r2SCAN+rVV10 gives the etch step *Ga + *NH2 + HF(g) + H2O(g) → *Ga-F + H2O(g) + NH3(g) (HF turning NH2 into NH3, with H2O as the proton's relay) on NH2- and H-covered (10-10) face of GaN (one NH2 on each topmost gallium, one H on each topmost nitrogen) (0.99 nm² slab model) (remark: not checked against measurements; a better way to the gas may need less) a ΔE_des for removal of both gas-phase products of 0.67 eV. HSE06-D3(BJ)//r2SCAN+rVV10 predicts that the etch step *Zr + *OH + HF(g) + H2O(g) → *Zr-F + H2O(g) + H2O(g) (HF turning OH into H2O, with H2O as the proton's relay) on hydroxylated (001) surface of monoclinic ZrO2, with bridging OH at 7.5 nm⁻² (1.07 nm² slab model) (remark: not checked against measurements; a better way to the gas may need less) has a ΔE_des for removal of both gas-phase products of 1.18 eV.